r2SCAN+D3(BJ)-ATM gives trigonal Zr2SSeTe2 in P3m1 (-1% uniaxial strain along [11-20]) a density of states within about 0.2 eV of the Fermi level of 0.140 states/eV per atom, an energy relative to the unstrained cell of 0.772 meV/atom and a uniaxial stress, positive in tension of -0.853 GPa.
rev-vdW-DF2 gives NbRuSi in P-6m2 a bulk modulus of 226 GPa.
Experimentally, unstrained Cr3Si (A15, Pm-3n) has a band gap of 0 eV (metallic, no gap). PBEsol+DMFT gives cubic Cr3Si in Fm-3m (-1.6% uniaxial strain along [001]) a calculated band gap of 0.0 eV.
rVV10 predicts that trigonal TaZrSe2Te2 in P3m1 has a lowest optical phonon at the zone centre (negative if imaginary) of 23.49 cm⁻¹.
r2SCAN predicts that rhombohedral NbTiC2 in R3m has a volume of 11 Å³ per atom.
r2SCAN predicts that tetragonal Al4NP2As in P-4m2 (on the lattice of Ga4NP2As) has a mean distance to the nearest neighbour of 2.246 Å and a mean distance from the Al site to its 4 nearest neighbours of 2.291 Å.
r2SCAN+rVV10 predicts that orthorhombic SnNaBr3 in Cmc21 has a lattice constant a of 4.258 Å, a lattice constant b of 20.44 Å, a lattice constant c of 7.258 Å, a density of 4.011 g/cm³ and a mean distance to the nearest neighbour of 2.852 Å.
PBEsol gives tetragonal Cu2AuPS4 in I-42m (remark: without LO-TO splitting) a top optical phonon of 457 cm⁻¹.
rigid-ion Morse (force field) predicts that rhombohedral ZnMgO2 in R3m (-1% biaxial strain in the (0001) plane) has an energy relative to the unstrained cell of 1.763 meV/atom and a mean in-plane stress, positive in tension of -2.404 GPa.
PBEsol gives rhombohedral SnGaPdLa in R3m (on the lattice of LaPdGaAl) a resistivity from phonons at 300 K (in the basal plane) of 29.31 μΩ cm, a resistivity from phonons at 300 K (along c) of 50.08 μΩ cm, an electron-phonon coupling constant λ of 0.506 and an electrons' mean free path at 300 K of 4.705 nm.
vdW-DF-C09 gives AlTe in Fm-3m (+0.75% uniaxial strain along [001]) a density of states within about 0.2 eV of the Fermi level of 0.452 states/eV per atom, a mean Fermi velocity of 9.577 10⁵ m/s, an energy relative to the unstrained cell of 0.501 meV/atom and a uniaxial stress, positive in tension of 0.830 GPa.
HSE06+D3(BJ) gives monoclinic Pt2Br5ClI2 in Cm a mean electron mass of 0.40 electron masses.